First-principles data

At the r2SCAN+U level, Sr4Ti3TaO12 [Im-3m, no. 229] shows an optical absorption per unit volume of a small spherical particle in water between 400 and 700 nm of 0.43 μm²/μm³ and an optical absorption per unit volume of a small spherical particle in water between 700 and 1350 nm of 4.2 μm²/μm³.